First-principles data

compound; symmetry; case; theory; remark; surface energy per unit area [J/m^2]
Ba2CaWO6; Fm-3m; (110) slab, 8.9 Å film; HSE06; -; 1.0
LiInF3; P-1; (010) slab, 9.5 Å film; HISS+SOC; doubtful: it includes the strain energy of another functional's geometry; 1.1
AlB2N2P; I-4m2; (100) surface, 8.9 Å film; r2SCAN+D3(BJ)-ATM; -; 1.6
Mn2Ni4Zn3; C2/m; (001) slab, 14.7 Å film; HISS; doubtful: it includes the strain energy of another functional's geometry; 1.6
Ti4SnPN2; P-6m2; (11-20) slab, 4.7 Å film; rev-vdW-DF2; doubtful: it includes the strain energy of another functional's geometry; 1.9
NbFe4B2; Cmmm; (100) slab, 6.7 Å film; HSE06; doubtful: it includes the strain energy of another functional's geometry; -1.0
U3O8; P-62m; (10-10) slab, 5.9 Å film; r2SCAN; doubtful: it includes the strain energy of another functional's geometry; 0.9
HfTe; P-6m2; (11-20) slab, 11.1 Å film; PBEsol; -; 1.3